[PBEsol] AlC2CdTi4 (space group P-6m2), Zn(Al), 1/4 substitution (remark: doubtful: it includes the strain energy of another functional's geometry): energy of substitution = 0.65 eV
[PBE] hcp Tc (space group P63/mmc), (10-10) surface, 11.8 Å film (remark: doubtful: it includes the strain energy of another functional's geometry): surface energy = 2.50 J/m2